Calculated properties

With r2SCAN, we obtain for an O atom (bonded to 4 In at 2.07 to 2.26 Å) in amorphous indium zinc oxide with an atomic In:Zn ratio of 5:1 (defect-free, quenched sample 3) (remark: such values missed their lab check; a learned potential made the glass) an electric quadrupole coupling constant C_Q of the O-17 nucleus of -1.79 MHz and an asymmetry parameter of the nuclear quadrupole interaction of 0.62.

With r2SCAN, we obtain for a Zn atom (bonded to 4 O; 3.85 Å from the defect) at interstitial H (charge -1; as a hydroxyl; nearest metals Zn at 2.3 Å, Zn at 2.4 Å, Zn at 2.5 Å, In at 2.9 Å and Zn at 2.9 Å) in amorphous mixed oxide of indium, gallium and zinc in the atomic proportions 5:1:6 (remark: such values missed their lab check; a learned potential made the glass; it may ionize in a larger cell; metals trap two of the electrons, and in HSE06 such forms are almost never as stable as charge +1; includes a lasting rearrangement of the glass) a C_Q(⁶⁷Zn) of 20.5 MHz and an asymmetry parameter of the nuclear quadrupole interaction of 0.66.

With r2SCAN+rVV10, we obtain for a gain peak (mostly the bend of NH bonded to Ru and Si) in the infrared difference spectrum (after less before, reacting groups only, field normal to the surface, 20 cm-1 line width) of the step N-H* + RuCp2 → N-Ru(C5H5)* + CpH on β-Si3N4(0001) with 6.0 NH2 and 6.0 NH per nm² (1.5 nm² cell) (remark: not checked against measurements; the product may have lower forms) a height-matched single-line IR intensity gained per simulation cell of 40 km/mol.

With PBEsol ΔSCF on r2SCAN+rVV10 geometries, we obtain for a surface Ta atom (bonded to 5 N, and to C of the adsorbate; 2.6 Å below the adsorbate-free surface's top heavy atom) beside reacted CF (split into C (on N and Ta) and F (on Ta)) on clean c-TaN(100) with a distorted structure (coverage 0.65 per nm²) (remark: its lab check passed, but had no case like this; the thin slab distorts; the surface is metastable, as it has a lower form; the slab is probably too thin, so it may be 0.4 eV off; its calibration, in a metal, may not carry over; other products may be lower) an EB(Ta 4f7/2) (EF = 0, calibrated to one experimental line) of 23.26 eV.

Calculations on the Be_Al-Zn_Al complex in w-AlN (charge -1, spin 1/2, about Cs symmetry, nucleus: N with 1 Be at 1.84 Å and 3 Al at 1.87 Å, 2.78 Å from the atom with the most spin) with HSE06 yield a ¹⁴N isotropic hyperfine coupling constant of 10.4 MHz, a nitrogen-14 anisotropic hyperfine parameter (A∥ − a)/2 of 4.68 MHz, a ¹⁴N nuclear quadrupole coupling constant of 0.73 MHz, a nuclear quadrupole coupling asymmetry η of 0.17, a spin density integrated over the atom's Voronoi cell of 0.088 electrons and a s-projected spin magnetization within the atom's PAW sphere of 0.005 electrons.

Calculations on a Zn atom (bonded to 4 O at 1.88 to 2.08 Å) in amorphous mixed oxide of indium, gallium and zinc in the atomic proportions 1:4:1 (defect-free, quenched sample 6) with r2SCAN (remark: such values missed their lab check; a learned potential made the glass) yield a C_Q(⁶⁷Zn) of -25.9 MHz and an asymmetry parameter of the nuclear quadrupole interaction of 0.50.

Calculations on the F_S-O_S complex in 2H-MoS2 [P63/mmc, no. 194] (2H polytype, at the measured lattice, charge 0, Cs symmetry, atom: the defect's F, with 3 Mo and 1 O as neighbours) with r2SCAN yield an Einstein frequency along the stiffest axis (all other atoms fixed) of 409 cm-1, a second-highest vibrational wavenumber from the single-atom partial Hessian (all other atoms frozen) of 300 cm-1 and a lowest principal Einstein frequency of the atom with the rest of the lattice held fixed of 240 cm-1.

Calculations on the reaction HfH* + 3 F* → Hf vacancy + HfHF3(g) at a top Hf atom (originally bonded to 6 F; already out on the surface, 6.3 Å from its lattice site) on fluorinated m-HfO2(-111) with 18.3 F/nm² (in a rebuilt form of the surface, 1.31 nm² cell) with rev-vdW-DF2//r2SCAN+rVV10 (remark: not checked against measurements; the surface has many rebuilt forms, and lower ones may exist; the surface is metastable, as it has a lower form) yield an etch product desorption energy of 1.77 eV.

With r2SCAN, we obtain for a Ga atom (bonded to 4 O; 3.37 Å from the defect) at an O vacancy holding two H (charge 0; as two H on metals; the missing O was bonded to 3 Ga; nearest metals Ga at 1.8 Å, Ga at 2.1 Å, Ga at 2.2 Å, Ga at 3.1 Å and Zn at 3.4 Å) in amorphous Ga-Zn oxide (Ga:Zn = 5:1) (remark: such values missed their lab check; a learned potential made the glass) a ⁷¹Ga quadrupole coupling constant (C_Q) of 7.4 MHz and an asymmetry parameter of the nuclear quadrupole interaction of 0.26.

Calculations on the reaction Ru(CO)5* → Ru(CO)4* + CO* on Al-terminated RuAl(100) precovered with 16.1 H per nm² (1.61 nm² cell) with harmonic transition-state theory on optB88-vdW//rev-vdW-DF2 (remark: the same calculation in rev-vdW-DF2 missed its lab check on clean surfaces' barriers; any barrier to entering the layer is left out; may be too fast, as any rise to the separated fragments isn't counted) yield a decadic logarithm of the reactive sticking coefficient at 300 °C in the absence of blocking by the layer of 0.0.

With harmonic transition-state theory on optB88-vdW//rev-vdW-DF2, we obtain for the reaction SiHCl3* → SiCl3* + H* on Si-terminated C54-TiSi2(111) precovered with 3.7 N(CH3)2 per nm² (1.36 nm² cell) (remark: the same calculation in rev-vdW-DF2 missed its lab check on clean surfaces' barriers; the barrier may be too high, as the path starts above the reactants' lowest state; the layer rearranges into a higher form than its reference, and a lower one may exist; DFT didn't follow the whole path; may be too fast, as any rise to the separated fragments isn't counted) a log10(k1/s⁻¹), forward step, T = 200 °C of 1.1, a log10(k1/s⁻¹), forward step, T = 300 °C of 2.9, a log10(k1/s⁻¹), forward step, T = 400 °C of 4.2 and a decadic logarithm of the reactive sticking coefficient at 300 °C in the absence of blocking by the layer of -8.7.

With transition-state theory with Eckart tunneling on r2SCAN-D4//ωB97X-D3(BJ), we obtain for the gas-phase ligand exchange Ni(acac)2 + SiH(CH3)3 → NiH(acac) + Si(CH3)3(OC(CH3)(CHC(CH3)(O))) (acac: acetylacetonate) (remark: not checked against measurements; a ground state's spin is unsure) a base-10 logarithm of the limiting high-pressure rate constant k∞ in cm³ molecule⁻¹ s⁻¹ at 100 °C of -26.5, a base-10 logarithm of the limiting high-pressure rate constant k∞ in cm³ molecule⁻¹ s⁻¹ at 200 °C of -24.3, a base-10 logarithm of the limiting high-pressure rate constant k∞ in cm³ molecule⁻¹ s⁻¹ at 300 °C of -22.8 and a base-10 logarithm of the limiting high-pressure rate constant k∞ in cm³ molecule⁻¹ s⁻¹ at 400 °C of -21.8.

With DD-PBE0 on HSE06 geometries, we obtain for the Ga_Sn-Ta_Sn complex in cassiterite (SnO2) (charge +1, spin 1/2, about Cs symmetry, nucleus: Sn with 6 O at 2.05 to 2.09 Å, 4.73 Å from the atom with the most spin, mean of 2 alike) a spin density integrated over the atom's Voronoi cell of 0.000 electrons.

With binary-encounter-Bethe (BEB) theory on G0W0 levels//ωB97X-D3(BJ), we obtain for gaseous SiH3(tBu) (name: (tert-butyl)silane) (remark: not checked against measurements) a total electron ionization cross section at 100 eV of 15.6 Å², a total electron ionization cross section at 200 eV of 12.0 Å², a total electron ionization cross section at 500 eV of 6.88 Å² and a total electron ionization cross section at 1000 eV of 4.13 Å².

Calculations on a vacuum-separated HfO2 (110) slab containing 8 cation planes and constructed from the tetragonal structure (space group P42/nmc) (indexed on a 3.6 × 3.6 × 5.2 Å cell, in-plane lattice relaxed, with areas as cut, bare) with HSE06 on r2SCAN+rVV10 geometries (remark: not checked against measurements; the k-mesh can miss a band edge) yield a depth of the valence band maximum below the higher of the two surface vacuum levels of 8.48 eV, an IE (lower-E_vac face) of 8.39 eV, an electron affinity χ on the side with the higher vacuum level of 3.17 eV and an electron affinity relative to the lower of the film's two vacuum levels of 3.08 eV.

With HSE06, we obtain for a Si atom (bonded to 1 F at 1.57 Å and 3 O at 1.61 to 1.67 Å; bonded to the added F; 1.4 Å into the amorphous SiO2 from the interface) at an O vacancy with added 2 F (charge 0; 0.1 Å into the amorphous SiO2 from the interface) in a stack of amorphous SiO2 with a monoclinic HfO2(001) overlayer (remark: one small model of the interface; atoms move off their sites) a ground-state intrinsic atomic orbital charge q_IAO of Si of 1.88 e.

Calculations on the Ga_Zr-Ta_Zr complex in monoclinic ZrO2 (charge +1, spin 1/2, about C1 symmetry, nucleus: O with 3 Zr at 2.04 to 2.18 Å, 2.93 Å from the atom with the most spin) with HSE06 (remark: a lower, rearranged state exists) yield a ¹⁷O HFC principal value Aii (lowest in magnitude) of 0.29 MHz, a ¹⁷O A-tensor eigenvalue of intermediate magnitude of 0.58 MHz, a ¹⁷O principal hyperfine coupling constant (largest in magnitude) of -12.3 MHz and a core contribution to the ¹⁷O Fermi contact term of 3.44 MHz.

With r2SCAN on HSE06 geometries, we obtain for the point defect Re_Ti in antiferrodistortive TiSrO3 (charge 0, spin 3/2, about C4h symmetry, nucleus: Ti with 6 O at 1.93 to 1.96 Å, 3.92 Å from the atom with the most spin, mean of 6 alike) (remark: not checked against measurements; some of the distortion may be the host's own) an e²qQ/h of ⁴⁷Ti of -4.03 MHz.

Calculations on an O atom (bonded to 1 In and 2 Zn; to 2 In and 2 Zn without the defect; 2.75 Å from the defect) at an O vacancy (charge +2; the missing O was bonded to 1 In, 1 Ga and 1 Zn; nearest metals Ga at 1.9 Å, Zn at 2.1 Å, In at 3.0 Å, In at 3.1 Å and In at 3.4 Å) in amorphous mixed oxide of indium, gallium and zinc in the atomic proportions 1:2:1 with LAK on r2SCAN geometries (remark: such values missed their lab check; a learned potential made the glass; the structure isn't a minimum in HSE06; includes a lasting rearrangement of the glass) yield an electric quadrupole coupling constant C_Q of the O-17 nucleus of 4.68 MHz.

With HSE06 on r2SCAN geometries, we obtain for a Zn atom (bonded to 5 O at 1.90 to 2.18 Å) in amorphous In-Ga-Zn oxide (In:Ga:Zn = 3:2:1) (defect-free, quenched sample 8) (remark: such values missed their lab check; a learned potential made the glass) a C_Q(⁶⁷Zn) of 9.2 MHz.

With ωB97X-D3(BJ), we obtain for gaseous Co(acac)(C4H6)⁻ (quartet, anion of: (acetylacetonato)(butadiene)cobalt) (remark: a ground state's spin is unsure) an E_ZPE of 5.348 eV.

Calculations on the reaction Hf-O + H2 → Hf-H + H-O of one molecule with one Hf-O bond in amorphous HfAl2O5 (at one 2.07 Å bond picked for a low product, with the attacked Hf bonded to 7 O, and the leaving O to 2 Al and 1 Hf at angles of 103° and 104° to the bond) with transition-state theory on r2SCAN+rVV10 (remark: not checked against measurements; a learned potential made the glass; rough, as the saddle's unstable mode wasn't resolved; the attacked bond doesn't fully break; a higher saddle may lie on the way; no tunnelling or back reaction) yield a pre-exponential factor including the ZPE term at 25 °C (log10 of the value in s⁻¹) of 11.5, a pre-exponential factor including the ZPE term at 400 °C (log10 of the value in s⁻¹) of 11.8 and a pre-exponential factor including the ZPE term at 900 °C (log10 of the value in s⁻¹) of 11.7.

With r2SCAN, we obtain for an O atom (bonded to 2 Ga and 1 Zn; 2.78 Å from the defect) at an O vacancy (charge 0; the missing O was bonded to 2 Ga and 1 Zn; nearest metals Ga at 1.2 Å, Ga at 1.7 Å, Zn at 2.7 Å, Ga at 3.1 Å and Zn at 3.3 Å) in amorphous gallium zinc oxide with an atomic Ga:Zn ratio of 1:1 (remark: not checked against measurements; a learned potential made the glass; with the core hole its sign may differ) an O 1s XPS binding energy shift (initial-state approximation) referenced to the mean of all O sites in the defect-free film of -0.20 eV and an O 1s binding energy shift in the initial-state approximation, relative to the same atom without the defect of 0.04 eV.

With rev-vdW-DF2, we obtain for the band of the skeletal bend at Mo bonded to Cl and three O (mixed with the skeletal bend at Ga bonded to three As and O; one mode per cell) at the reacting site after the step O-H* + MoO2Cl2 → O-MoO2Cl* + HCl on GaAs(110), with one OH on each top Ga and one H on each top As (1.4 nm² cell) (remark: not checked against measurements; the product may have lower forms) an IIR per cell (E ⊥ surface) of 1.3 km/mol.